First-principles data

scheelite ZrGeO4; r²SCAN+rVV10; net magnetic moment: 0.0 μB per atom
Fe9Co7 (space group Pm-3m); r²SCAN+rVV10; net magnetic moment: 2.4 μB per atom
O5 Te2 (space group P2_1); r2SCAN meta-GGA; net magnetic moment: 0.0 μB per atom
Al72 La23 Pt1 (space group P-6m2); DFT (PBEsol); net magnetic moment: 0.0 μB per atom
Ag1 Ca11 O16 Sr4 (space group I4/mmm); r2SCAN meta-GGA; net magnetic moment: 0.0 μB per atom
Cd1 Gd1 In2 (space group Cmcm); r2SCAN meta-GGA; net magnetic moment: 0.0 μB per atom
Hf2 Ho1 Na1 O6 (space group Imm2); r²SCAN+rVV10 (remark: 4f moments left out); net magnetic moment: 0.0 μB per atom
Sr2Nb5O9 (space group P4/mmm); DFT (PBEsol); net magnetic moment: 0.0 μB per atom
Ag1 Cu1 In2 Te4 (space group I-42m); r²SCAN+rVV10; net magnetic moment: 0.0 μB per atom
PdHf15N8 (space group Imm2); r2SCAN meta-GGA; net magnetic moment: 0.0 μB per atom
Al1 Fe1 O5 P1 (space group P2_1/c); r²SCAN+U (remark: the magnetic order is undecided); net magnetic moment: 0.0 μB per atom
Ta3Nb5 (space group P4/mmm); DFT (PBEsol); net magnetic moment: 0.0 μB per atom
Y2C electride; r2SCAN meta-GGA; net magnetic moment: 0.1 μB per atom
ordered Hg0.8Cd0.2Te0.2S0.8 (space group I-4m2); r²SCAN+rVV10; net magnetic moment: 0.0 μB per atom
Ca16SnV15O48 (space group P-1); r²SCAN+U (remark: the magnetic order is undecided); net magnetic moment: 0.2 μB per atom
B2 Ba1 O6 Zr1 (space group R-3); r2SCAN meta-GGA; net magnetic moment: 0.0 μB per atom
keithconnite (Pd20Te7); r2SCAN meta-GGA; net magnetic moment: 0.0 μB per atom
Ba2 Mg1 O6 U1 (space group Fm-3m); r²SCAN+rVV10; net magnetic moment: 0.0 μB per atom
OsGa31Sb8As24 (space group Cm); r²SCAN+rVV10; net magnetic moment: 0.0 μB per atom
Ag2P2O7 (space group C2/m); r2SCAN meta-GGA; net magnetic moment: 0.0 μB per atom
Se2 Sn1 (space group Fdd2); r²SCAN+rVV10; net magnetic moment: 0.0 μB per atom
Cu8 O16 Sn1 Sr7 (space group C2); r²SCAN+U (remark: the magnetic order is undecided); net magnetic moment: 0.0 μB per atom
ZnBeSi2N4 (space group Pc); HSE06+D3; net magnetic moment: 0.0 μB per atom
ordered ZnTe0.8Se0.2 (space group Imm2); r²SCAN+rVV10; net magnetic moment: 0.0 μB per atom
Ta3W2 (space group I4/mmm); r²SCAN+rVV10; net magnetic moment: 0.0 μB per atom
LaIrSi (space group P213); r2SCAN meta-GGA; net magnetic moment: 0.0 μB per atom
Ca2 P2 Pd5 (space group P4/mmm); r2SCAN meta-GGA; net magnetic moment: 0.0 μB per atom
Al2 Ca1 O4 (space group P2_1/c); r²SCAN+rVV10; net magnetic moment: 0.0 μB per atom
Br1 F2 Gd1 (space group P2_1/m); r2SCAN meta-GGA (remark: the magnetic order is undecided); net magnetic moment: 1.8 μB per atom
ordered Ga0.5Al0.5O (space group R-3m); r2SCAN meta-GGA; net magnetic moment: 0.0 μB per atom
Bi1 O6 Ru2 (space group P-31m); HSE06 hybrid DFT (remark: the magnetic order is undecided); net magnetic moment: 0.0 μB per atom
O6 Sc1 Sm3 (space group R-3); r2SCAN meta-GGA (remark: 4f moments left out); net magnetic moment: 0.0 μB per atom